| Crystal | Symmetry | Method | Plasma frequency [eV] | Rms Fermi velocity [×10⁵ m/s] | Resistivity times mean free path [×10⁻¹⁶ Ω m²] | Lowest plasma frequency [eV] | Highest plasma frequency [eV] | Resistivity times mean free path along best axis [×10⁻¹⁶ Ω m²] |
|---|---|---|---|---|---|---|---|---|
| Tb₃Ru₄Si₁₂ | Cmce, orthorhombic | r2SCAN meta-GGA | 1.84 | 3.18 | 49.8 | 1.78 | 1.88 | 47.9 |
| Cr₂Fe₃Ge₂ | R3m, rhombohedral | r2SCAN meta-GGA | 2.45 | 3.14 | 33.0 | 1.47 | 2.81 | 26.6 |